PET-OMat-S (machine-learned potential) predicts that a neutral Cu vacancy (4-fold site) in SrCu2Sb2 in P4/nmm (30-atom cell, from the pure elements) has a ΔEf of 0.13 eV.
GGA-PBEsol predicts that a slab cut parallel to the (010) plane of WTa (approximately 9 Å thick, {110} in cubic notation) has a WF of 4.86 eV.